Heusler LiAg2In (space group Fm-3m, No. 225) was studied in LAK (remark: not checked against measurements), where its areal ballistic conductance for transport normal to the (001) plane equals 0.802 ×10¹⁵ S/m², its areal ballistic conductance for transport normal to the (110) plane equals 0.775 ×10¹⁵ S/m², its areal ballistic conductance for transport normal to the (111) plane equals 0.802 ×10¹⁵ S/m² and its orientation-averaged ballistic conductance per unit area equals 0.791 ×10¹⁵ S/m². The band of the O-H stretch of hydrogen-bonded OH bonded to two Hf (2 modes per cell) at the reacting site before the step OH* + EtSH → SEt* + H2O on HfO2(-111) (monoclinic, hydroxylated, terminal OH 2.3/nm², bridging OH 2.3/nm²) (in-plane cell area of 1.3 nm²) was studied in r²SCAN+rVV10, where its avg. bond length (stretching bonds) equals 0.997 angstrom, its bond-parallel Cartesian force constant k∥ between the two bonded atoms equals 34.0 eV/Å² and its H-bond length d(H···O) equals 1.73 angstrom. Within scalar-relativistic r²SCAN, a single gas-phase pair of neutral Ne and Pd atoms (lowest potential curve found, separated-atom asymptote set to zero) (remark: not checked against measurements) is found to have a pair potential V(r) at r = 1.1 Å of 45.56 eV, a pair potential V(r) at r = 1.2 Å of 28.50 eV, a pair potential V(r) at r = 1.3 Å of 17.71 eV, a pair potential V(r) at r = 1.4 Å of 10.96 eV, a pair potential V(r) at r = 1.5 Å of 6.755 eV and a pair potential V(r) at r = 1.6 Å of 4.153 eV. Within rev-vdW-DF2, MeSO3H adsorbed on Mo(110), with half a layer of O in threefold hollows (2×1) (coverage 0.89 per nm², reacted: split into CH3SO3 (on Mo) and H (on O), 1 O-H bond opened) (remark: not checked against measurements; other products may be lower) is found to have a reactive adsorption energy E_ads vs. gas-phase adsorbate (more negative = stronger binding) of -1.68 eV. Within r²SCAN with spin–orbit coupling, CrB-type ZrPt (geometry optimized at the r²SCAN level, axis convention a < c < b) (remark: the lattice has imaginary phonons at 295 K in one or more functionals) is found to have a ρλ along the a axis at constant λ of 13.4 ×10⁻¹⁶ Ω m², a b-axis ρ₀λ figure of merit in the constant-mean-free-path approximation of 27.5 ×10⁻¹⁶ Ω m², a ρ₀λ product along c (constant mean free path approximation) of 23.6 ×10⁻¹⁶ Ω m² and a ratio λ/⟨σ⟩ of mean free path to direction-averaged conductivity (constant λ) of 19.6 ×10⁻¹⁶ Ω m². Within scalar-relativistic ωB97M-V, a single gas-phase pair of neutral Au and Tl atoms (lowest electronic state found, head-on collision, vs. center-of-mass energy) (remark: not checked against measurements) is found to have a minimum approach distance at an energy of 300 eV of 1.061 angstrom, a minimum approach distance at an energy of 1000 eV of 0.803 angstrom and a minimum approach distance at an energy of 3000 eV of 0.602 angstrom. Within harmonic transition-state theory on optB88-vdW//rev-vdW-DF2, the reaction HCHO* → HCO* + H* on Co(0001) (remark: the same calculation in rev-vdW-DF2 missed its lab check on barriers) is found to have a base-10 logarithm of the forward reaction rate constant in s⁻¹ at 200 °C of 11.6, a base-10 logarithm of the forward reaction rate constant in s⁻¹ at 300 °C of 11.9, a base-10 logarithm of the forward reaction rate constant in s⁻¹ at 400 °C of 12.1, a log₁₀(k_−1/s⁻¹), reverse step, per site with θ = 1 for each reacting adsorbate, T = 300 °C of 8.7 and a reactive sticking coefficient at 300 °C (log10) of 0.0. Within r²SCAN+rVV10, an O atom (bonded to H and C, and to Ir of the surface) of intact adsorbed MeOH on bare Ir(111) slab (coverage 0.98 × 10¹⁴ cm⁻²) is found to have an O–H bond length of 0.97 angstrom, an O–C bond length of 1.44 angstrom, an adsorbate–substrate bond distance d(O–Ir) of 2.23 angstrom and a vertical distance above the highest heavy atom of the adsorbate-free surface of 2.3 angstrom. Pt_4 on TiN(111) with the next N plane completely substituted by NH groups (unreacted with the surface) was studied in RPBE (remark: the same calculation in r2SCAN+rVV10 missed its lab check; rests on an intact structure that is metastable against reacting with the surface; an idealized termination), where its energy of the heaped or upright form less the flat-lying form equals 0.19 eV. Within r²SCAN-D4//ωB97X-D3(BJ), the gas-phase dissociative electron attachment e⁻ + CHCl2I → CCl2I + H⁻ (remark: not checked against measurements) is found to have a thermochemical threshold at 0 K of 2.97 eV. Within r²SCAN on r²SCAN+rVV10 geometries, a C atom (bonded to H, N and C; one of 2 alike) of intact adsorbed pyridine on amorphous Al2O3 with 7.2 F per nm² (coverage 0.90 per nm²) (remark: one small patch, and a learned potential made the glass; the surface is metastable, as it has a lower form) is found to have a ground-state Bader charge of C of 0.42 e, a Bader charge of C with the core hole (hole charge included) of -0.69 e, a screening electrons gained by the adsorbate with the core hole (Bader count, which overstates charge transfer) of 0.09 and a spread of the C 1s initial-state shifts across like atoms (highest minus lowest) of 0.11 eV. Within r²SCAN with HSE06 band edges, a Ru interstitial defect (Ru_{i}) in ordered Sc0.125Al0.875N (space group Cm, No. 8) (ordered alloy, chemical potentials referenced to the elemental phases) (remark: a lower state may be missing; an unsure finite-size correction; not checked against measurements) is found to have a formation energy (EF = Eg/2) of 6.21 eV and a defect charge state q (EF at midgap) of 2 e. lanthanum-doped wurtzite GaN (16.7% of cation sites) ((0001) epitaxial film, -1% biaxial strain, alloy modeled by one Ga40La8N48 SQS) was studied in r²SCAN (remark: not checked against measurements), where its stiffened longitudinal acoustic velocity along c equals 6.90 km s⁻¹. A Zn atom (bonded to 4 O; 3.01 Å from the defect) at interstitial H (charge +1; as a hydroxyl; nearest metals Zn at 2.5 Å, Zn at 2.6 Å, Zn at 2.6 Å, Zn at 2.7 Å and Zn at 2.7 Å) in a-InZnO (In:Zn = 1:1) was studied in HSE06 on r²SCAN geometries (remark: such values missed their lab check; a learned potential made the glass; the structure isn't a minimum in HSE06; includes a lasting rearrangement of the glass), where its C_Q(⁶⁷Zn) equals 10.9 MHz. Within ωB97M-V/SMD//B3LYP-D4, the first intermediate in the aqueous cleavage of the Sb-O bond of Sb(OH)2-OSb(OH)2 (a cluster model of the native oxide of a III-V compound of Sb) by HCl (3 further explicit waters, etchant at 1 mol/L, its parts already together, associative path; at this point: adduct) is found to have a Wiberg bond order between the central Sb and the leaving O of 0.60, an IAO net charge q(Sb) of the central atom of 1.54 e, a charge of the departing O atom in the intrinsic atomic orbital basis of -1.01 e and a bond order (Wiberg) of the new Sb–Cl linkage of 0.32. cubic rocksalt (B1) GaN doped with titanium on 12.5% of the cation sites, charge-balanced by vacancies on 4.17% of the cation sites (stress-free, Ga40Ti6N48 SQS supercell, one configuration) was studied in r²SCAN (remark: not checked against measurements), where its lattice constant a equals 4.225 angstrom. Within rev-vdW-DF2, the reaction NbI5(g) + 17/3 SiH4(g) → NbSi2(s) + 2/3 SiHI3(g) + 3 SiH3I(g) + 13/2 H2(g) (remark: this method missed its lab check, putting depositions too far uphill) is found to have a reaction energy without zero-point or thermal corrections of -2.05 eV, a Gibbs free energy of reaction at 200 °C and 1 bar partial pressure of each gas of -4.10 eV, a Gibbs free energy of reaction at 300 °C and 1 bar partial pressure of each gas of -4.49 eV and a Gibbs free energy of reaction at 400 °C and 1 bar partial pressure of each gas of -4.89 eV. the aqueous cleavage of the Ga-O bond of Ga(OH)2(H2O)-OSn(OH)3 (a cluster model of an oxide of In, Ga, Zn or Sn, such as IGZO or ITO) by H3PO4 (3 further explicit waters, etchant at 1 mol/L, a path on which the metal first binds the new group) was studied in ωB97M-V/SMD//B3LYP-D4 (remark: this method missed its lab check; the change with temperature is unreliable; rough, as its top isn't a saddle; the metal has fewer neighbors than in many solids, so may react far more easily than its film; the metal may hold too few waters; ωB97M-V's barriers on metals are below measured ones; forms with a further bridge, which can be much lower, were left out), where its largest free energy barrier at 80 °C measured from the reactants or any preceding minimum equals 42.4 kJ/mol, its log10 of the Eyring rate constant per bond (s⁻¹) at 80 °C and 1 M etchant equals 6.6, its largest free energy barrier at 160 °C measured from the reactants or any preceding minimum equals 42.5 kJ/mol and its log10 of the Eyring rate constant per bond (s⁻¹) at 160 °C and 1 M etchant equals 7.8. Within r²SCAN, 4H-SiC:Ga (P63mc, [Ga] = 1.0×10²¹ cm⁻³, 2.08% of Si sites) (periodic array of neutral dopants, site beside 4 C (hexagonal), at the undoped r2SCAN lattice, site symmetry 3m) (remark: not checked against measurements; another form is close in energy, and other methods may prefer it) is found to have a stress-free strain along c of 0.177 %, an eigenstrain perpendicular to the c axis of 0.127 %, a dopant lattice expansion coefficient β = (Δa/a)/N of 1.42 Å³ and a calculated energy gap change attributable purely to doping-induced lattice strain of -0.002 eV. Within ωB97M-V//PBE0-D3(BJ), the gas-phase reaction RhCl(PF3)2 → Rh(PF3)2 + Cl (remark: not checked against measurements) is found to have a ΔH_diss(298 K) of the bond of 353.9 kJ/mol, a ΔrG (298 K, 1 bar) of 313 kJ/mol, a ΔrG (500 K, 1 bar) of 283 kJ/mol and a ΔrG (700 K, 1 bar) of 254 kJ/mol. Within ωB97X-D3(BJ), gaseous Rh(SiH3)(CO) (name: carbonyl(silyl)rhodium) is found to have a zero-point energy of 0.901 eV, a lowest harmonic frequency of 86 cm^-1 and a maximum harmonic wavenumber ν̃_max of 2233 cm^-1. Within r²SCAN+rVV10, Si2H6 adsorbed on the clean, buckled-dimer Si(100)-p(2×2) surface (0.85 intact molecules per nm²) (remark: at best metastable, as a reacted form is lower in r2SCAN+rVV10) is found to have a surface preparation energy (distortion to the adsorption geometry) of 0.08 eV, an energy cost of distorting the adsorbate from its free geometry to its adsorbed geometry of 0.10 eV, an interaction energy (E_int) of the distorted fragments, adsorbate and surface of -0.81 eV and a nonlocal dispersion contribution to the adsorption energy of -0.27 eV. The reaction [C4H10O3P]* + Mo(CO)6 → [C4H10O3P]Mo(CO)5* + CO at a full inhibitor layer of butylphosphonic acid (bound by BuPO3H2 → PC4H10O3* + ½ H2; 5.4 per nm²), less one molecule per cell, on W(110) (clean surface) (in-plane cell area 1.48 nm², pressure of the gas 10 Pa) was studied in transition-state theory on optB88-vdW//r²SCAN+rVV10 (remark: not checked against measurements; a higher saddle may lie on the way; from a constrained structure, not a true saddle; the reference layer relaxed to a lower form; with estimated vibrations), where its Arrhenius activation energy for reaction from the adsorbed state (250 °C) equals 1.68 eV, its log10 of the surface reaction rate constant relative to the adsorbed state, k in s⁻¹, T = 250 °C equals -6.1 and its log10 of the reaction probability per impingement at T = 250 °C equals -18.3. gaseous Pd(hfac)2⁻ (anion of: bis(hexafluoroacetylacetonato)palladium) was studied in ωB97M-V//ωB97X-D3(BJ), where its ground-state multiplicity equals 2. Within r²SCAN, ZrO2 (space group P42/nmc) (tetragonal structure, in shear on (011) along [100], other stresses relaxed) is found to have a Cauchy shear stress τ under 1.4% shear deformation of 0.89 GPa, a Cauchy shear stress τ under 2.4% shear deformation of 1.27 GPa, a Cauchy shear stress τ under 3% shear deformation of 1.38 GPa, a Cauchy shear stress τ under 3.5% shear deformation of 1.45 GPa, a Cauchy shear stress τ under 3.9% shear deformation of 1.40 GPa and a Cauchy shear stress τ under 4.4% shear deformation of 1.07 GPa. A H–vacancy defect pair (H_{i}–V_{O}) in alpha-quartz SiO2 (charge 0, spin 1/2, about C1 symmetry, nucleus: O with 2 Si at 1.61 Å, 2.94 Å from the atom with the most spin) was studied in r²SCAN on HSE06 geometries (remark: this charge is never the stable one), where its ¹⁷O quadrupole coupling constant equals -5.35 MHz and its N↑ − N↓ in the atom's Voronoi cell equals 0.081 electrons. HfI4 adsorbed on Cu2O(100) with bridging OH at an areal density of 5.6/nm², standing in for copper's native oxide (A = 1.43 nm² per cell) was studied in r²SCAN+rVV10 (remark: includes a rearrangement of the surface), where its Δμz of the cell on adsorption, with z along the outward normal and positive meaning positive end outward equals -0.67 e Å, its vibrational zero-point term in the adsorption energy equals -0.01 eV and its ΔS_ads (harmonic, 250 °C, 1 bar) equals -194 J/(mol K). perovskite BaTiO3 with 2 La for Ba and 1 Ba vacancy in 8 formula units (lowest arrangement found, stress-free, space group Cm, pseudocubic axes a ≤ b ≤ c, single domain at 0 K and fixed strain) was studied in PBEsol (remark: the same calculation in r2SCAN+rVV10 missed its lab check; functionals disagree over twofold along one direction; functionals disagree on how polar it is; the cell is polar, so this may be a frozen ferroelectric's response), where its avg. static dielectric constant κ equals 154, its total (electronic + ionic) dielectric constant along a equals 183, its zero-frequency dielectric constant for E ∥ b equals 139 and its c-axis static κ equals 139. The reaction SiH4(g) → SiH3* + H* (dissociative adsorption; SiH3 goes to the C atom and H to the Si atom) at the two atoms of one dimer (bare Si and bare C) on unpassivated, adsorbate-free Si(001) surface, 2×1 (A = 2.36 nm² per surface cell) was studied in RPBE//r²SCAN+rVV10 (remark: not checked against measurements), where its adsorption energy prior to reaction, negative for binding equals 0.12 eV and its reaction energy with the separated reactants as the zero of energy, to the product equals -1.52 eV. A Ga atom (bonded to 4 O; to 5 O without the defect; 2.30 Å from the defect) at an O vacancy (charge 0; the missing O was bonded to 3 Ga; nearest metals Ga at 1.4 Å, Ga at 1.5 Å, Ga at 2.3 Å, Ga at 3.2 Å and Ga at 3.6 Å) in amorphous Ga2O3 was studied in r²SCAN (remark: not checked against measurements; a learned potential made the glass; with the core hole its sign may differ), where its initial-state chemical shift of the Ga 1s binding energy from its mean in the defect-free film equals -0.56 eV and its ΔEB(Ga 1s, initial state) with respect to the same site in the defect-free cell equals -0.01 eV. Within HSE06 on r²SCAN geometries, a Zn atom (bonded to 4 O; 2.69 Å from the defect) at interstitial H (charge +1; as a hydroxyl; nearest metals In at 2.6 Å, Zn at 2.7 Å, In at 2.8 Å, Ga at 3.0 Å and In at 3.1 Å) in amorphous InGaZnO4 of low density (5.53 g/cm³) (remark: such values missed their lab check; a learned potential made the glass; the sign means little, as η is near 1) is found to have a C_Q(⁶⁷Zn) of 12.7 MHz. Within r²SCAN+rVV10, a free-standing wurtzite (P6_3mc) AlN(0001) slab with 10 cation layers ((2×2) cell, OH⁻(ads) on the (+) face, H⁺(ads) on the (−) face, 3 of each per 33 Å²) (remark: not checked against measurements) is found to have an average bond distance in metal layer 1 counting from the positively polarised surface of 1.937 angstrom, an average bond distance in metal layer 2 counting from the positively polarised surface of 1.877 angstrom, an average bond distance in metal layer 3 counting from the positively polarised surface of 1.890 angstrom, an average bond distance in metal layer 4 counting from the positively polarised surface of 1.890 angstrom, an average bond distance in metal layer 5 counting from the positively polarised surface of 1.890 angstrom and an average bond distance in metal layer 6 counting from the positively polarised surface of 1.890 angstrom.